Computed values

Compound, Space group, Theory, Result
AgVICl6, P1, r²SCAN+rVV10 shifted to the HSE06 gap, refractive index at 47° from [001] at a wavelength of 589 nm 2.09; refractive index for 589 nm light polarised at an angle of 37° to the a-axis 2.32; RI at 589 nm (vibration direction 49° from b) 2.83
Y4C2BiSb, P-6m2, r²SCAN, bulk modulus B 87 GPa
monoclinic Sr₃NiScO₆, C2/c, r²SCAN+U shifted to the HSE06 gap, refractive index at 13° from [001] at a wavelength of 589 nm 2.01; refractive index for 589 nm light polarised parallel to the b-axis 2.10; refractive index for 589 nm light polarised at an angle of 17° to the a-axis 2.33
rhombohedral Ni₃TiSb₂(PO₄)₆, R3, r²SCAN+U, valence band edge splitting ΔEv between spin channels 0.03 eV; energy of the other spin channel's band edge above the conduction band minimum 0.04 eV